First-principles data

Sn$_{4}$AuFr$_{3}$ (space group Pmmn, #59) was studied in HSE06 hybrid DFT, where its calculated bandgap equals 1.12 eV.
Na$_{2}$Ba$_{2}$B$_{10}$O$_{19}$H$_{2}$ (space group C2, #5) was studied in an optimally tuned hybrid with spin-orbit coupling, where its calculated bandgap equals 8.43 eV.
Within DFT (PBE), CaSO$_{4}$ (space group I4$_{1}$/a, #88) is found to have a calculated bandgap of 5.88 eV.
Ac$_{3}$Rb$_{2}$AsS$_{4}$ (space group R-3m, #166) was studied in HSE06 hybrid DFT, where its calculated bandgap equals 1.90 eV.
Measurements on CdTiO3 (phase not stated) find a band gap of 2.8 eV. Within HSE06 hybrid DFT, CdTiO3 (space group Pna21) is found to have a calculated bandgap of 3.98 eV.
Within r2SCAN meta-GGA, L12 Ni$_{3}$Co is found to have a calculated bandgap of 0.00 eV.
Within r²SCAN+U, V$_{2}$NaO$_{4}$ (space group Ama2, #40) is found to have a calculated bandgap of 0.71 eV.
Within HSE06 with spin-orbit coupling, Bi$_{4}$Pb$_{2}$Sb$_{2}$Te$_{11}$ (space group R-3m, #166) is found to have a calculated bandgap of 0.14 eV.
V$_{5}$O$_{8}$ (space group C2/m, #12) was studied in r²SCAN+U, where its calculated bandgap equals 0.17 eV.
Within optB86b-vdW, IrSeI (space group C2/m, #12) is found to have a calculated bandgap of 0.64 eV.
Within HSEsol, HgNaSb (space group P6$_{3}$/mmc, #194) is found to have a calculated bandgap of 0.00 eV.
BiCsSe$_{2}$ (space group R-3m, #166) was studied in HSE06 hybrid DFT, where its calculated bandgap equals 1.66 eV.
AuAsTe (space group Pca2$_{1}$, #29) was studied in HSE06 hybrid DFT, where its calculated bandgap equals 0.64 eV.
BeK$_{3}$H$_{5}$ (space group Pnma, #62) was studied in DD-RSH-CAM, where its calculated bandgap equals 7.04 eV.
In the lab, AgAsSe2 (rocksalt (B1), Fm-3m) shows a band gap of 0.9 eV. Within HSE06 hybrid DFT, AgAsSe2 (space group P21/c) is found to have a calculated bandgap of 1.93 eV.
Within r2SCAN meta-GGA, SnCoNaO$_{4}$ (space group P2$_{1}$/c, #14) is found to have a calculated bandgap of 1.64 eV.